First-principles data

When GeSi2N4 (Pm) is calculated with DFT-PBE (remark: without LO-TO splitting), the highest Γ-point phonon frequency is 999 cm⁻¹. When CuGaSSe (Cc, No. 9) (under biaxial strain of +1.5% in the (001) plane) is calculated with PET-OMat-S (machine-learned potential) (remark: without LO-TO splitting), the highest Γ-point phonon frequency is 313 cm⁻¹. We ran DFT-PBEsol on orthorhombic dicalcium silicide (uniaxial [010] strain of -2%) (remark: without LO-TO splitting) and found that its highest Γ-point phonon frequency is 266 cm⁻¹. When ordered Sn0.5Ge0.5O2 (P2/c, No. 13) is calculated with DFT (r2SCAN) (remark: without LO-TO splitting), the highest Γ-point phonon frequency is 791 cm⁻¹.